Simulation summary

Q: What does DFT (r2SCAN) give for cleavage fracture on (0001) planes in Y (P63/mmc) (interlayer spacing 2.85 Å at the cleavage plane) (remark: not checked against measurements; a lower, probably false magnetic state was set aside)?
A: The relaxed W_sep (1×1 cell, total for the two surfaces) is 2.22 J/m², the rigid decohesion energy (sum over both surfaces, no relaxation) is 2.22 J/m², the ideal cleavage strength (rigid separation) is 8.34 GPa, the crack opening at the maximum of the traction–separation curve is 1.15 angstrom and the rigid separation energy per cut bond is 0.54 eV.

Q: What does PBEsol on rescaled r²SCAN geometries give for cleavage fracture on (100) planes in SiO2 (P42/mnm) (rutile form, two oxygen-terminated surfaces, layer spacing at the cut 0.47 Å before cleavage) (remark: not checked against measurements)?
A: The relaxed W_sep (1×1 cell, total for the two surfaces) is 2.61 J/m², the rigid decohesion energy (sum over both surfaces, no relaxation) is 4.53 J/m² and the peak cohesive stress in unrelaxed cleavage, approximated by the stress at r2SCAN's peak-stress opening is 41.1 GPa.

Task: estimate the DFT (r2SCAN) result for cleavage fracture on (311) planes in Pt (Fm-3m) (stepped cut, 2.79 × 9.24 Å cell) (remark: not checked against measurements; a lower, probably false magnetic state was set aside).
Answer: work of cleavage into two relaxed surfaces with the energetically most favourable structure found at the r2SCAN level 3.90 J/m²

Q: What does r²SCAN+rVV10 on rescaled PBEsol geometries give for cleavage on the (001) plane of FePd (P4/mmm) (L10 structure, cut between atomic planes 1.86 Å apart, with Fe outermost on one side and Pd on the other) (remark: not checked against measurements)?
A: The relaxed W_sep (1×1 cell, total for the two surfaces) is 4.76 J/m², the rigid decohesion energy (sum over both surfaces, no relaxation) is 4.82 J/m² and the rigid-block cohesive strength estimated at the separation of maximum traction in PBEsol is 29.2 GPa.